Calculated properties

We ran one-shot HSE06 on r2SCAN+rVV10 orbitals and geometries on a slab model of the tetragonal HfO2 (110) surface (P42/nmc, free-standing, 6 cation layers) (indexed on a 3.6 × 3.6 × 5.2 Å cell, with 3 H2O taken up on each face per 26 Å² cell) (remark: the same calculation in r2SCAN+rVV10 missed its lab check; the bare film was held to its symmetry) and found that its energy change from the bare film (per H2O taken up, negative if favorable) is -1.224 eV. We ran HSE06 on r2SCAN+rVV10 geometries on a free-standing (001) film of 6 cation layers cut from polar orthorhombic (Pca21) Hf0.5Zr0.5O2 (polar axis c, Hf and Zr in alternate planes, with 2 HCl taken up on each face per 26 Å² cell, faces named by its polarization as cut) (remark: not checked against measurements; the film left that phase as it relaxed, and what it became depends on the search; rough, as the bare film leaves this phase) and found that its energy change from the bare film (per HCl taken up, negative if favorable) is -1.226 eV. When a free-standing (100) film of 8 cation layers cut from tetragonal (P42/nmc) ZrO2 (indexed on a 3.6 × 3.6 × 5.2 Å cell, with 3 × (O added as a peroxide) on each face per 37 Å² cell) is calculated with r2SCAN+rVV10 (remark: not checked against measurements; it may have no barrier to the lower form; rough, as the bare film leaves this phase; only metastable), the energy change from the bare film (per O added as a peroxide, taking up O2, negative if favorable) is 0.578 eV. We ran one-shot HSE06 on r2SCAN+rVV10 orbitals and geometries on a freestanding AlN thin film with (0001) orientation and 3 cation layers derived from the wurtzite structure (P63mc) (2×2 cell, with 3 × (F⁻ added on the positive face and H⁺ added on the negative face) per 33 Å² cell) (remark: not checked against measurements; rough, as the bare film leaves this phase) and found that its energy change from the bare film (per pair of charges put on the faces, taking up HF, negative if favorable) is -2.555 eV.